Relaxed structures from a DFT study of an ordered monolayer of the aminosilane C16H37NSi (O-H* + R-SiMe2(NMe2) → O-SiMe2R* + HNMe2, R = dodecyl) on hydroxylated monoclinic HfO2(-111), with 2.3 terminal OH and 2.3 bridging OH per nm²; 2.29 molecules per nm², 1 per cell

They can include metastable forms, forms that only their symmetry keeps from distorting, and reference structures, such as a clean host or a free molecule. Many lattices were held, and may come from another functional. Learned potentials proposed many of the starting structures, and made any amorphous part.

A slab (14 C, 34 H, 12 Hf, 26 O and 1 Si atoms), relaxed in rev-vdW-DF2 with the first 15 atoms held:
87
Lattice="6.2653 3.6776 0 -5.6051 3.6776 0 0 0 48" pbc="T T F"
H 0.147 4.444 1
O 0.931 4.414 1.553
H 1.708 5.996 1.786
O -4.044 3.063 2.193
O 4.985 4.115 2.716
O -1.425 4.201 2.89
O 1.743 1.993 3.307
Hf -2.37 2.307 3.262
Hf 3.756 2.563 3.466
Hf 0.655 3.842 3.483
O 2.648 4.372 3.526
Hf 0.508 0.409 3.786
O 0.212 5.793 4.186
O -0.556 2.245 4.377
O -3.368 3.201 4.727
O 3.7 2.774 5.44
O 1.01 3.83 5.79
O 0.205 0.296 5.946
Hf -0.117 5.657 6.302
Hf -0.268 2.28 6.547
O -1.385 4.091 6.616
O -2.245 1.679 6.689
Hf -3.361 3.489 6.757
Hf 2.753 3.791 7.004
O 1.773 1.796 7.353
O 1.627 5.621 7.523
O 4.55 2.998 7.866
O -0.264 2.556 8.575
O -3.084 3.532 8.922
O 2.416 3.647 9.111
Hf 1.463 1.679 9.511
Hf 4.491 3.206 9.838
O -0.007 5.069 9.772
Hf 1.989 5.601 9.825
Hf -1.269 3.472 10.04
O -5.358 3.767 10.049
O -2.18 1.576 10.33
O -2.355 5.323 10.576
O 0.41 2.712 11.124
H 0.94 3.478 11.502
O 1.826 5 11.758
H 5.055 4.15 12.478
H 3.814 2.825 12.58
H -1.766 3.185 12.865
H -3.426 3.878 12.924
C 4.176 3.769 13.03
Si 2.781 5.043 13.121
C -2.763 3.099 13.341
H 1.099 2.645 13.742
H 4.523 3.503 14.042
H -2.612 3.34 14.407
H 0.709 5.101 14.449
C 1.677 4.578 14.579
C 1.436 3.064 14.711
H -0.002 0.766 14.898
H 2.391 2.553 14.941
H -0.556 3.188 15.532
H 2.109 4.97 15.521
C 0.404 2.694 15.778
C 0.18 1.187 15.905
H -0.806 6.262 15.949
H 1.107 0.702 16.268
H -1.902 1.33 16.471
C -0.982 0.827 16.831
H 0.714 3.111 16.757
C 5.02 3.003 16.95
H -2.296 4.467 16.976
H 0.336 6.168 17.286
H 2.958 3.201 17.571
H -0.791 1.246 17.839
C 3.87 2.664 17.897
H -3.677 2.62 18.032
C -2.032 4.845 17.984
H -1.113 4.303 18.277
H 1.529 1.366 18.671
H 4.101 3.052 18.909
C -3.45 3.005 19.046
H 1.149 4.44 19.036
C -3.154 4.502 18.964
H -2.538 2.467 19.373
H 0.754 6.884 19.656
C 1.363 4.839 20.042
H -2.888 4.88 19.97
C 1.658 6.338 19.984
H 2.225 4.279 20.439
H 0.493 4.618 20.682
H -4.377 3.035 21

A slab (14 C, 34 H, 12 Hf, 26 O and 1 Si atoms), relaxed in rev-vdW-DF2 with the first 15 atoms held:
87
Lattice="6.2653 3.6776 0 -5.6051 3.6776 0 0 0 48" pbc="T T F"
H 0.147 4.444 1
O 0.931 4.414 1.553
H 1.708 5.996 1.786
O -4.044 3.063 2.193
O 4.985 4.115 2.716
O -1.425 4.201 2.89
O 1.743 1.993 3.307
Hf -2.37 2.307 3.262
Hf 3.756 2.563 3.466
Hf 0.655 3.842 3.483
O 2.648 4.372 3.526
Hf 0.508 0.409 3.786
O 0.212 5.793 4.186
O -0.556 2.245 4.377
O -3.368 3.201 4.727
O 3.704 2.79 5.44
O 1.015 3.834 5.79
O 0.205 0.298 5.948
Hf -0.116 5.658 6.302
Hf -0.264 2.287 6.543
O -1.387 4.089 6.586
O -2.237 1.678 6.705
Hf -3.362 3.486 6.754
Hf 2.756 3.799 7.011
O 1.778 1.799 7.345
O 1.627 5.625 7.525
O 4.526 2.963 7.873
O -0.245 2.605 8.568
O -3.044 3.538 8.915
O 2.419 3.666 9.136
Hf 1.494 1.684 9.482
Hf 4.497 3.214 9.845
O 0.01 5.074 9.849
O -5.363 3.794 9.898
Hf 2.006 5.635 9.853
Hf -1.256 3.469 10.043
O -2.17 1.569 10.345
O -2.356 5.318 10.598
O 0.422 2.643 11.119
H 0.96 3.299 11.614
O 1.827 5.453 11.838
H -0.601 0.571 12.255
H 4.376 2.965 12.393
C 5.272 3.419 12.867
Si 0.979 5.784 13.217
H -0.773 3.944 13.261
H -3.269 4.482 13.696
H 4.889 3.878 13.794
C 0.119 4.226 13.849
H 0.795 3.355 13.876
H 0.859 1.122 14.611
C -3.814 4.202 14.621
H 3.046 5.787 14.571
C 2.113 6.383 14.601
H 3.447 2.659 14.861
H -0.223 4.401 14.883
H 1.62 6.116 15.559
C -2.977 4.599 15.839
C 3.035 2.394 15.852
H -2.071 3.965 15.867
H 4.898 4.473 15.944
H 2.138 3.029 15.983
H -3.539 4.357 16.763
H -0.643 5.784 16.796
C 4.062 2.737 16.932
C 4.475 4.209 16.934
H 0.099 2.578 16.996
H 3.577 4.845 17.053
H 0.12 0.234 17.902
H 3.656 2.467 17.928
C -0.771 0.881 18.016
C -0.342 2.347 17.987
H -1.236 2.993 18.078
H 1.463 4.439 18.055
H 1.559 2.079 18.986
H 5.073 4.32 19.011
H -3.354 2.609 19.062
C 0.657 2.714 19.083
C 1.066 4.187 19.059
H 0.167 4.819 19.196
H 2.998 3.909 19.982
H 0.22 2.471 20.072
C 2.108 4.553 20.116
C 2.522 6.024 20.06
H 1.663 6.685 20.262
H -2.959 2.579 20.798
H 1.709 4.315 21.119

A slab (14 C, 34 H, 12 Hf, 26 O and 1 Si atoms), relaxed in rev-vdW-DF2 with the first 15 atoms held:
87
Lattice="6.2653 3.6776 0 -5.6051 3.6776 0 0 0 48" pbc="T T F"
H 0.147 4.444 1
O 0.931 4.414 1.553
H 1.708 5.996 1.786
O -4.044 3.063 2.193
O 4.985 4.115 2.716
O -1.425 4.201 2.89
O 1.743 1.993 3.307
Hf -2.37 2.307 3.262
Hf 3.756 2.563 3.466
Hf 0.655 3.842 3.483
O 2.648 4.372 3.526
Hf 0.508 0.409 3.786
O 0.212 5.793 4.186
O -0.556 2.245 4.377
O -3.368 3.201 4.727
O 3.7 2.774 5.44
O 1.011 3.832 5.789
O 0.204 0.295 5.945
Hf -0.116 5.657 6.302
Hf -0.267 2.279 6.546
O -1.384 4.091 6.618
O -2.245 1.68 6.688
Hf -3.362 3.49 6.757
Hf 2.754 3.79 7.004
O 1.771 1.796 7.352
O 1.628 5.621 7.525
O 4.548 2.999 7.867
O -0.262 2.553 8.574
O -3.087 3.538 8.922
O 2.412 3.644 9.109
Hf 1.461 1.679 9.518
Hf 4.488 3.207 9.84
O -0.01 5.069 9.765
Hf 1.985 5.599 9.822
Hf -1.27 3.473 10.033
O -5.359 3.764 10.052
O -2.189 1.58 10.317
O -2.354 5.329 10.586
O 0.393 2.708 11.128
H 0.93 3.467 11.514
O 1.82 4.953 11.748
H 5.12 4.404 12.436
H 4.074 2.932 12.637
H -2.18 3.451 12.836
C 4.311 3.942 13.026
Si 2.755 5.004 13.123
H -3.872 3.809 13.28
C -3.032 3.114 13.455
H -0.162 5.115 13.925
H 4.704 3.781 14.045
H 1.527 3.249 14.326
H -2.71 3.226 14.502
C 1.745 4.313 14.555
C 0.436 5.05 14.853
H 0.653 6.097 15.146
H -2.259 5.224 15.185
H 2.39 4.293 15.457
H -0.589 3.33 15.647
C -0.415 4.386 15.936
H 1.06 1.117 16.082
C -1.764 5.072 16.162
H 3.999 2.408 16.576
H -2.716 3.219 16.753
H 0.153 4.347 16.885
C 1.476 1.133 17.11
C -2.697 4.279 17.079
H 4.947 4.494 17.079
H 1.48 2.197 17.414
H 1.213 6.631 17.728
C 0.561 0.338 18.041
C -0.873 0.864 18.094
H 2.627 4.234 18.11
H -2.285 4.262 18.107
H -0.863 1.935 18.369
H 4.515 2.698 18.816
C 4.509 3.774 19.077
H 0.275 3.944 19.142
H -4.617 4.024 19.064
C 3.065 4.273 19.128
H 3.054 5.341 19.419
H 2.196 2.409 19.788
C 2.184 3.473 20.088
H 4.953 3.841 20.09
C 0.742 3.977 20.141
H 0.699 5.023 20.487
H 0.121 3.371 20.82
H 2.627 3.508 21.1

A slab (4 H, 12 Hf and 26 O atoms), relaxed in rev-vdW-DF2 with the first 15 atoms held:
42
Lattice="6.2653 3.6776 0 -5.6051 3.6776 0 0 0 48" pbc="T T F"
H 0.147 4.444 1
O 0.931 4.414 1.553
H 1.708 5.996 1.786
O -4.044 3.063 2.193
O 4.985 4.115 2.716
O -1.425 4.201 2.89
O 1.743 1.993 3.307
Hf -2.37 2.307 3.262
Hf 3.756 2.563 3.466
Hf 0.655 3.842 3.483
O 2.648 4.372 3.526
Hf 0.508 0.409 3.786
O 0.212 5.793 4.186
O -0.556 2.245 4.377
O -3.368 3.201 4.727
O 3.697 2.767 5.439
O 1.008 3.827 5.79
O 0.205 0.297 5.944
Hf -0.116 5.655 6.299
Hf -0.269 2.277 6.551
O -1.382 4.089 6.623
O -2.247 1.68 6.683
Hf -3.361 3.492 6.758
Hf 2.753 3.792 6.996
O 1.768 1.795 7.362
O 1.628 5.624 7.515
O 4.548 3.004 7.855
O -0.284 2.53 8.587
O -3.071 3.524 8.931
O 2.422 3.653 9.099
Hf 1.465 1.681 9.526
O -0.015 5.066 9.747
Hf 4.489 3.205 9.824
Hf 1.98 5.604 9.817
O -5.368 3.769 10.019
Hf -1.262 3.462 10.055
O -2.215 1.566 10.421
O -2.345 5.336 10.595
O 0.417 2.717 11.114
H 0.938 3.482 11.526
O 1.687 5 11.747
H 2.471 4.964 12.323
